Crystal & Space group & System & Method & Remark & Surface energy σ [J/m2] & lab value \\
\hline
monoclinic Sr$_{6}$GeN$_{2}$(010) & C2/m & 10.5 Å slab & r²SCAN+D3(BJ) & - & 0.5 & - \\
rhombohedral Ag-Al compound Ag$_{4}$Al$_{3}$(11$\bar{2}$0) & R$\bar{3}$m & 7.2 Å slab & r²SCAN+rVV10 & doubtful: it includes the strain energy of another functional's geometry & 1.2 & - \\
cubic Sc-Ru-Ni compound Sc$_{2}$RuNi(110) & Fm$\bar{3}$m & 8.9 Å slab & r2SCAN meta-GGA & - & 1.9 & - \\
trigonal Co-Ag-Al compound CoAgAl$_{2}$(11$\bar{2}$0) & P$\bar{3}$m1 & 8.5 Å slab & GAM & doubtful: it includes the strain energy of another functional's geometry & 2.0 & - \\
Zr3TiN4 & I4/mmm & (100) surface, 6.7 Å film & MACE-MPA-0 (machine-learned potential) & - & 1.4 & - \\
monoclinic Rb$_{2}$TiBr$_{4}$I$_{2}$(010) & C2/m & 11.2 Å slab & HSE06 hybrid DFT & - & 0.1 & - \\
cubic calcium indium fluoride CaInF$_{6}$(001) & Fm$\bar{3}$m & 8.6 Å slab & DFT (PBEsol) & - & 0.3 & - \\
rhombohedral yttrium hafnium nitride YHfN$_{2}$(11$\bar{2}$0) & R$\bar{3}$m & 8.2 Å slab & r2SCAN meta-GGA & - & 2.6 & - \\
tetragonal Ba-Ag-Zn compound Ba$_{5}$AgZn$_{4}$(110) & P4/mmm & 11.3 Å slab & DFT (PBEsol) & - & 0.5 & - \\
Ca2MgSe3 & Immm & (100) surface, 6.1 Å film & HSE06 hybrid DFT & - & 0.9 & - \\
tetragonal cerium ruthenium silicide CeRuSi$_{3}$(100) & I4mm & 4.1 Å slab & PET-OMat-S (machine-learned potential) & - & 1.3 & - \\
orthorhombic selenium(010) & Cmcm & 7.8 Å slab & r2SCAN meta-GGA & doubtful: it includes the strain energy of another functional's geometry & 0.3 & Se (P3121): mean surface energy 0.291 J/m² (sessile drop) \\
BeO & P63/m & (0001) surface, 4.1 Å film & PET-OMAD-S (machine-learned potential) & - & 1.3 & - \\
monoclinic barium silver nitride Ba$_{4}$Ag$_{2}$N(010) & P2$_{1}$/m & 11.5 Å slab & MS-PBEl & doubtful: it includes the strain energy of another functional's geometry & 0.3 & - \\
trigonal Pb$_{6}$Se$_{5}$Te(10$\bar{1}$0) & P$\bar{3}$m1 & 11.3 Å slab & r2SCAN meta-GGA & - & 0.4 & - \\
ScBiSe & P4/nmm & (110) surface, 8.1 Å film & DFT-LDA & doubtful: it includes the strain energy of another functional's geometry & 0.6 & - \\